With HSE06+D3, we obtain for orthorhombic SrO4Cl2 in #68 a lowest optical phonon at the zone centre (negative if imaginary) of 98.85 cm⁻¹.
With MACE-MPA-0 (machine-learned potential), we obtain for tetragonal CuAg2Mo2 in #107 (+1.6% [001] uniaxial strain) an energy relative to the unstrained cell of 1.381 meV/atom and a uniaxial stress, positive in tension of 1.778 GPa.
With PET-OMAD-S (machine-learned potential), we obtain for tetragonal In2AgLiTe4 in #82 a shear modulus (Hill average) of 13.99 GPa, a Young's modulus (Hill average) of 36.76 GPa, an elastic constant C11 of 44.61 GPa, an elastic constant C12 of 26.59 GPa, an elastic constant C13 of 26.98 GPa and an elastic constant C33 of 46.23 GPa.
Calculations on cubic PbZn3Te4 in #215 with HSE06 yield a hole mass (harmonic mean over directions) of 0.505 m_e and an energy of mixing from ZnTe and PbTe in the F-43m structure of 90.46 meV/atom.